DFT results

We ran r2SCAN+rVV10, under hydrostatic pressure on Ag8Hg7CrSb8Se16 (P1) and found that its bulk modulus under hydrostatic pressure is 19 GPa.

We ran r2SCAN, under hydrostatic pressure on monoclinic Ga2O3 and found that its bulk modulus under hydrostatic pressure is 181 GPa.

We ran r2SCAN+D3, under hydrostatic pressure on TeS2 (R-3m) and found that its bulk modulus under hydrostatic pressure is 26 GPa.